| Crystal | Symmetry | Case | Method | Remark | Result |
|---|---|---|---|---|---|
| VHfO4 | No. 12 | - | r²SCAN+U | - | lowest optical vibration 85 cm⁻¹ |
| Sr3Al2Sn4 | C2/m | - | r2SCAN | - | shear modulus 24 GPa; Young's modulus 61 GPa |
| Ca4ZnSe5 | R3m | (10-11) surface | r²SCAN+rVV10 | - | surface energy 0.55 J/m² |
| ZrY2N3 | No. 12 | spin-orbit: if heavy | linear response in r²SCAN | - | electron-phonon coupling λ 0.38 |
| In3Ir2Y3 | No. 189 | - | r2SCAN | - | volume 22.9 Å³ per atom |
| Cu2GeTe2S | No. 44 | - | Boltzmann equation in r²SCAN+rVV10 | without scattering by electrons; metallic, and in good metals electrons carry most of the heat; the lattice part leaves out scattering by electrons, so may be too high | ratio of the best direction's lattice thermal conductivity to the worst's at 300 K by the Boltzmann equation in r2SCAN 1.24; lattice thermal conductivity in its worst direction at 300 K by the Boltzmann equation in r2SCAN 3.42 W/(m K); mean lattice thermal conductivity at 300 K by the Boltzmann equation in r2SCAN 3.83 W/(m K); mean lattice thermal conductivity in r2SCAN with dispersion forces at 300 K in grains of 20 nm 1.31 W/(m K) |
| Ga4GeSb2Se | No. 82 | - | r2SCAN | - | net magnetic moment 0.00 μB per atom |
| PtSbTe | P213 | - | Ziman's formula (on r²SCAN's electron-phonon coupling, with PBEsol's spin-orbit correction) | - | rise of the phonon-limited resistivity with temperature at 300 K in r2SCAN, with any correction for spin-orbit coupling 0.345 % per K |
| ordered Mg0.75Hg0.25Te | No. 215 | - | r²SCAN+rVV10 | - | hydrostatic piezoelectric coefficient 0.0 pC/N; largest piezoelectric shear coefficient 7.23 pC/N; largest coupling of a shear thickness vibration 1.1 % |
| Sn3CuZr5 | No. 193 | - | r2SCAN | - | density 7.65 g/cm³; energy above competing phases -16 meV/atom; cohesive energy 5.28 eV/atom; states at Fermi level 0.75 per eV per atom |
| Sn2TiO4 | No. 135 | gap: HSE06, wavelength: 589, thickness: 500 | r²SCAN with independent particles and HSE06's gap, at long wavelengths | - | long-wave refractive index by independent particles 2.45; long-wave birefringence by independent particles 0.039 |
| Nb5Ge3(0 0 1) slab | No. 140 | - | r2SCAN | - | surface energy 1.96 J/m² |